| compound | space group | functional | result |
|---|---|---|---|
| K2BiScTe4 | R-3m | hybrid DFT (HSE06) | calculated smallest direct band-gap energy Eg,dir 1.88 eV; density ρ 5.04 g cm⁻³; decomposition energy ΔEd (compound minus competing phases) 11 meV per atom |
| Cs2FeO(SO4)F | P21/m | r²SCAN+U | calculated E_gap 2.5 eV |